Sn on In's site next to interstitial H in CuAu-I ordered InGaAs2 (space group P-4m2) (In and Ga in alternate (001) planes (the real alloy is mostly random), charge 0, Cs symmetry) was studied in PBEsol at r2SCAN's lattice, where its bond length H-Sn (at the defect, 64-site cell, one k-point) equals 1.836 Å.